{"compound": "Al replacing Si at the (112)[11̄0] STGB in C11b WSi₂", "system": "one impurity atom per 0.82 nm²", "method": "RPBE", "remark": "not checked against measurements", "segregation energy at the most stable site, relative to a substitutional site in bulk WSi₂ (negative = favorable segregation) [eV]": -0.07}